DFT results

crystal	space group	functional	result
BaZrS3	C2/m	r2SCAN+rVV10	compression modulus 46 GPa
Mg2 Mo1 O6 Ta1	P2_1/m, no. 11	r2SCAN+U	average spin moment per Mo atom including induced moments 3 Bohr magnetons